Cd4 Hg1 S4 Te1 (Imm2), -2% (001) biaxial strain | HSE | lowest ω$_{opt}$(Γ) (< 0 if imaginary) 28.40 1/cm
Cd1 Se3 Zn2 (P3m1), at 1.5 gigapascals | WC | cell volume per atom 23.6 Å³/atom
ordered Mg$_{0.25}$Zn$_{0.75}$O (Cmmm), uniaxially strained by -0.8% along [100] | GGA-PBEsol (remark: without LO-TO splitting) | maximum zone-center phonon frequency (no LO-TO splitting) 522 1/cm
Ag1 Al8 Ti2 (P4/mmm) | PBEsol+SOC | density of states within about 0.4 eV of the Fermi energy 0.420 states/eV per atom
Ti6Sn2O (P-3m1) | PBEsol+DMFT | largest screened d-shell local moment in the paramagnetic phase 0.279 Bohr magnetons | maximum instantaneous local moment of a d shell 1.667 Bohr magnetons | mass enhancement m*/m 1.346
As3 Cd1 Ge1 In2 Sb1 (Cm), uniaxially strained by -1.5% along [010] | SevenNet-l3i5 (machine-learned potential) | cell volume per atom 29.5 Å³/atom
BaCu2O2 (I41/amd), at 6 GPa | r²SCAN | volume change -6.824 %
ordered AgGa$_{1.5}$Al$_{1.5}$ (R32) | HSE | formation energy 0.09 eV per atom